intermetallic Ta2ReMn (space group Fm-3m); r²SCAN; magnetic moment 0.00 Bohr magnetons per atom
Fe3Ni2 (space group I4/mmm); G0W0@PBEsol; electron lifetime at 2 eV (G0W0 on PBEsol) 2.9 fs; electron inelastic mean free path at 2 eV (G0W0 on top of PBEsol) 1.0 nm; electron inelastic mean free path at 5 eV (G0W0 on top of PBEsol) 1.2 nm; inelastic lifetime τ of 2 eV holes from PBEsol-based G0W0 2.5 fs; hole IMFP at 2 eV from PBEsol-based G0W0 0.5 nm; IMFP of majority-spin electrons relative to minority-spin electrons at 2 eV (single-shot GW, PBEsol orbitals) 20.6
LaSbSiO6 (space group P-6c2), temperature: 300; r²SCAN; phonon thermal conductivity along the c axis at 300 K from r2SCAN Boltzmann transport calculations 12.19 W/m·K
BaKNbO6Ti (space group Pm); r²SCAN; high-frequency dielectric constant 5.12; lowest optical phonon frequency at Γ 113 cm^-1; wavenumber of the highest vibrational mode at the Brillouin zone center with TO–LO splitting 851 cm^-1; average frequency ω_avg of the polar lattice vibrations 210 cm^-1
α-OSn (space group P4/nmm); r2SCANh; computed smallest direct band-gap energy E_g,dir 2.86 eV; ρ 6.27 g cm⁻³ [experimental value: smallest direct gap = 2.27 eV, density = 6.25 g/cm³ (tetragonal, PbO (red) type)]
As6Co3Fe2NaTi3W2 (space group P3m1); HSE; computed smallest direct band-gap energy E_g,dir 1.47 eV
BeO3Si (space group Ibam); r2SCAN, at 300 K with vibrations; V(300 K) from r2SCAN with phonon contributions 10.65 Å³/atom
BCLi2 (space group R3m), spin-orbit: if heavy; r²SCAN; r2SCAN resistivity of a square wire of width 8 nm at 300 K, including any spin-orbit correction 15.9 micro-ohm cm
tungsten boride WB4 (space group P6_3/mmc); r²SCAN; magnetic moment 0.00 Bohr magnetons per atom
delafossite AgAlO2 (space group R-3m), carriers: electrons; full matrix elements in PBEsol, on HSE06's bands; electron mobility μ_e (full matrix elements) 140 cm2/V·s
niobium selenide Nb5Se4 (space group I4/m); r²SCAN; mean imaginary relative permittivity ε″ due to interband transitions in the 800–2500 nm range 38.1; ⟨σ_abs⟩/V over the 700–1350 nm band for a small sphere in H₂O 5.9 μm² per μm³; ⟨σ_abs⟩/V over the 400–700 nm band for a small sphere in H₂O 15.3 μm² per μm³
CaYCrTcO6 (space group P21); r2SCAN+U; shear modulus μ 96 GPa; E 247 GPa